Hf₂Cd [I4/mmm, No. 139] by PET-OMat-S (machine-learned potential) -> lowest optical phonon at the zone centre (negative if imaginary) 79.48 cm⁻¹
InBPAs [P3m1], -1.6% biaxial strain in the (10-10) plane by r²SCAN -> density of states within about 0.2 eV of the Fermi level 0.032 states/eV per atom
PbTiO₄ [Cmmm, No. 65] by LDA (remark: doubtful) -> calculated smallest direct gap 0.853 eV
CdHg₂Te₃ [C2, No. 5] by PBEsol -> volume 30 Å³ per atom
Fe₃CoB₄ [Pc, No. 7] by PET-OMat-S (machine-learned potential) -> formation energy -0.4 eV per atom
CuPt-ordered InGaSb2 [R3m], at 4 GPa by PBEsol -> change in volume -7.042 %
Sn2GeSi [P-4m2] by PBEsol (remark: doubtful) -> shear modulus (Hill average) 29.98 GPa, Young's modulus (Hill average) 76.57 GPa, elastic constant C11 102.4 GPa, elastic constant C12 25.89 GPa, elastic constant C13 43.08 GPa, elastic constant C33 85.98 GPa
TiMoN₂ [P3m1, No. 156] by PW91 -> density of states within about 0.2 eV of the Fermi level 0.445 states/eV per atom, mean Fermi velocity 2.482 10⁵ m/s